{"formula": "rhombohedral In4Al3Sb7", "sg": "R3m, #160", "case": "+1.5% equibiaxial strain in (0001)", "xc": "PBEsol", "remark": "doubtful: the gap is so narrow that the bands may be crossed or inverted", "calculated minimum direct band gap [eV]": 0.102}
{"formula": "orthorhombic NaAgTe", "sg": "Cmme, #67", "xc": "LDA", "calculated minimum direct band gap [eV]": 2.165}
{"formula": "triclinic C4H5N3Se", "sg": "P-1, #2", "case": "at the lattice parameters of C4H5N3S", "xc": "HSE06+D3(BJ)", "calculated minimum direct band gap [eV]": 4.602}
{"formula": "triclinic Cu4SiGeS6", "sg": "P1, #1", "xc": "GW (G₀W₀@r²SCAN)", "calculated minimum direct band gap [eV]": 1.162}